Computed values

| crystal | symmetry | functional | result |
|---|---|---|---|
| NaSrP | P-62m | r²SCAN+rVV10 | computed bandgap energy 1.76 eV |
| (011) B₂TeO₆ surface | P2₁/c | r²SCAN+D4 | ionisation energy 8.29 eV |
| PbCd₃Si₂O₉ | P2₁/c | DFT-HSE06 | computed lowest direct bandgap 2.33 eV; computed Eg^SOC 2.34 eV |
| Ba₂CuO₃ | Immm | r²SCAN+rVV10 | mean atomic volume 16.8 Å3/atom |